| Formula | Space group | Method | Tuned share of exact exchange at short range [%] | Spread of the Wannier function that it's tuned on [Å²] |
|---|---|---|---|---|
| K$_2$CuTaSe$_4$ | Fddd | an optimally tuned hybrid (PBE-based) | 32.3 | 2.49 |